DFT results

With PET-MAD-S 1.6 (machine-learned potential), we obtain for monoclinic GaIn5Sb6 (space group Cm, monoclinic) a shear modulus (Hill average) of 21.86 GPa and a Young's modulus (Hill average) of 56.18 GPa.

With SevenNet-l3i5 (machine-learned potential), we obtain for hexagonal HfB2 (space group P6/mmm, hexagonal) (on the lattice of TiB2) a shear modulus (Hill average) of 247.4 GPa, a Young's modulus (Hill average) of 621.0 GPa, an elastic constant C11 of 776.4 GPa, an elastic constant C12 of 283.8 GPa, an elastic constant C13 of 248.1 GPa and an elastic constant C33 of 695.3 GPa. In the lab, unstrained HfB2 (AlB2 type, P6/mmm) shows a Young's modulus of 500 GPa. In the lab, unstrained HfB2 (P6/mmm) shows a shear modulus of 223 GPa (ceramic).

Calculations on orthorhombic Mo6Ti (space group Fmmm, orthorhombic) with SevenNet-l3i5 (machine-learned potential) yield a shear modulus (Hill average) of 37.66 GPa, a Young's modulus (Hill average) of 107.3 GPa, a Poisson's ratio (Hill average) of 0.425, a longitudinal speed of sound in a polycrystal of 5.581 km/s, a transverse speed of sound in a polycrystal of 2.015 km/s and an elastic Debye temperature of 270.7 K.

Calculations on monoclinic Cu2NiPt (space group C2/m, monoclinic) with SevenNet-0 (machine-learned potential) yield a shear modulus (Hill average) of 52.29 GPa, a Young's modulus (Hill average) of 143.9 GPa, a Poisson's ratio (Hill average) of 0.376, a longitudinal speed of sound in a polycrystal of 4.601 km/s, a transverse speed of sound in a polycrystal of 2.051 km/s and an elastic Debye temperature of 295.1 K.